oxygen vacancy near the a-ZrO2/a-SiO2 interface, at a depth of 3.0 Å in amorphous ZrO2 from interface 2, 4-fold coordinated by Zr by hybrid DFT (HSE06) (remark: one site in one model; one charge is only metastable; the glass itself may hold the carrier; a lower structure may be missing; this method missed its lab check; includes rebonding) → vertical level above valence band of amorphous ZrO2 (charge +1 to +2) 3.14 eV, relaxation energy after the vertical transition (charge +1 to +2) 2.11 eV, mass-weighted displacement ΔQ between the charge states (+2/+1) 11.8 amu^½ Å